DFT (r2SCAN) gives gallium oxide (Ga<sub>2</sub>O<sub>3</sub>) (R-3c, #167) (α-Al2O3 structure type, tensile axis ∥ [0001], other σ<sub>ij</sub> = 0) a Young's modulus E in the linear elastic regime of 318 GPa.
DFT (r2SCAN) gives MgAl2O4 (Fd-3m) (spinel structure, in tension along [110], other stresses relaxed) a Young's modulus E in the linear elastic regime of 288 GPa.